DFT results

PBEsol at r²SCAN's lattice run on 4H-SiC [P6_3mc, #186], substitutional aluminum impurity at the silicon site (Al_{Si}), 4H structure, net charge -1, C3v-symmetric geometry finished: mean separation of the defect's aluminum atom from 4 neighbouring carbon atoms = 1.975 Å